Task: estimate the r²SCAN result for V_Co^× in La9Co2Sn3 intermetallic (P-3m1) (28 atoms per supercell).
Answer: DOS within ~0.4 eV of E_F 0.923 states/eV per atom

Q: What does PBEsol give for Nb2CuZn3 (P63/mmc)?
A: The DOS within ~0.4 eV of E_F is 0.837 states/eV per atom, the VRH shear modulus G is 84.82 GPa, the VRH-averaged elastic modulus E is 217.2 GPa, the elastic stiffness c11 is 274.7 GPa, the elastic stiffness c12 is 89.69 GPa and the elastic stiffness c13 is 120.4 GPa.

Task: estimate the PBEsol result for O_C in ZrTaAlC (zirconium tantalum aluminum carbide) (P63mc) (dopant: O, 5.56%).
Answer: DOS within ~0.4 eV of E_F 0.330 states/eV per atom

Q: What does r²SCAN give for La3Pt2In3 intermetallic (P-62m)?
A: The DOS within ~0.4 eV of E_F is 0.588 states/eV per atom.

Q: What does HSE12s give for Zr4NiZn3 intermetallic (P4/mmm)?
A: The DOS within ~0.4 eV of E_F is 0.663 states/eV per atom.

Q: What does SOGGA11 give for Ga_Ge (9-fold site) in ScNi6Ge4 (scandium nickel germanide) (P-6m2) (sublattice concentration 1/12)?
A: The DOS within ~0.4 eV of E_F is 0.515 states/eV per atom.

Task: estimate the PBEsol result for SrMo6S8 (strontium molybdenum sulfide) (R-3).
Answer: DOS within ~0.4 eV of E_F 0.536 states/eV per atom

Q: What does r²SCAN give for TaV4Si (tantalum vanadium silicide) (Cmmm)?
A: The DOS within ~0.4 eV of E_F is 0.970 states/eV per atom and the mixing energy relative to V5Si and Ta5Si in the Cmmm structure is 70.11 meV per atom.

Task: estimate the PBEsol result for Lu_Gd in C15 GdIr2 (sublattice concentration 1/8).
Answer: DOS within ~0.4 eV of E_F 0.782 states/eV per atom, spin polarisation in the vicinity of the Fermi level 0.99 %, total magnetic moment per cell 49.04 μB and largest atomic spin magnetic moment 7.012 μB

Task: estimate the r²SCAN result for V_Hf^× (site 3 of 3) in C2 Hf3 N2 Zr1 (R3m) (32 atoms per supercell).
Answer: DOS within ~0.4 eV of E_F 0.162 states/eV per atom

Task: estimate the TPSS result for Pd substituting for Hf in rock-salt HfC (Fm-3m) (6.25% Pd).
Answer: DOS within ~0.4 eV of E_F 0.161 states/eV per atom

Q: What does MS-B86bl give for Sc5O2 (scandium oxide) (P-1)?
A: The DOS within ~0.4 eV of E_F is 0.995 states/eV per atom.